Calculated properties

Task: estimate the PBEsol result for gold on the cobalt site (site 2 of 2) in Co$_4$NiSi$_{10}$ (space group No. 2) (on 1 of 8 sublattice sites) (remark: doubtful: it includes the strain energy of another functional's geometry).
Answer: substitution energy 2.22 eV

Q: What does LDA give for P substituting for S in Ga4Te2SeS (space group P3m1) (1 in 4) (remark: doubtful)?
A: The total spin moment m$_s$ of the cell is 0.099 μB and the largest local magnetic moment (spin contribution) is 0.021 μB.

Q: What does r²SCAN give for C15 SrPt$_2$?
A: The calculated band gap E$_g$ is 0.00 eV.
In experiments on it, the band gap is 0 eV (C15, a metal, no gap).

Task: estimate the PBE+D3(BJ) result for the (100) surface of SrCu2O3 (space group Pmmn) (9.9 Å film).
Answer: density of states within about 0.2 eV of the Fermi energy 0.621 states/eV per atom